DFT results

Q: What does r2SCAN give for Li2RuO4 (space group #91)?
A: The (ρλ)_max (worst transport axis) is 187 ×10⁻¹⁶ Ω m² and the transport spin polarisation is 100 %.

Task: estimate the r2SCAN result for MnPt5Zn4 (space group P4/mmm).
Answer: (ρλ)_max (worst transport axis) 17.6 ×10⁻¹⁶ Ω m²

Task: estimate the r2SCAN result for ScAu6Zn6 (space group Immm).
Answer: (ρλ)_max (worst transport axis) 16.4 ×10⁻¹⁶ Ω m²

Q: What does r2SCAN give for MgPd6Te (space group #123)?
A: The (ρλ)_max (worst transport axis) is 39.3 ×10⁻¹⁶ Ω m².

Task: estimate the r2SCAN result for SrPdPtIn (space group #160).
Answer: (ρλ)_max (worst transport axis) 30.8 ×10⁻¹⁶ Ω m²

Task: estimate the r2SCAN result for Pd3CuZn2 (space group P4/mmm).
Answer: (ρλ)_max (worst transport axis) 13.9 ×10⁻¹⁶ Ω m²

Task: estimate the r2SCAN result for Sc3MgZn8 (space group #156).
Answer: (ρλ)_max (worst transport axis) 27.9 ×10⁻¹⁶ Ω m²

Q: What does r2SCAN give for SrPd3 (space group R-3m)?
A: The (ρλ)_max (worst transport axis) is 35.1 ×10⁻¹⁶ Ω m².

Q: What does r2SCAN give for Sc2Ru5GeB2 (space group P4/mbm)?
A: The (ρλ)_max (worst transport axis) is 19.5 ×10⁻¹⁶ Ω m².

Task: estimate the r2SCAN+rVV10 result for Cu3Bi (space group P-3m1).
Answer: (ρλ)_max (worst transport axis) 11.6 ×10⁻¹⁶ Ω m²

Q: What does r2SCAN give for Pt7InSn2Bi2 (space group #139)?
A: The (ρλ)_max (worst transport axis) is 28.9 ×10⁻¹⁶ Ω m².

Task: estimate the r2SCAN result for La3Co2Sn4 (space group #12).
Answer: (ρλ)_max (worst transport axis) 50.4 ×10⁻¹⁶ Ω m²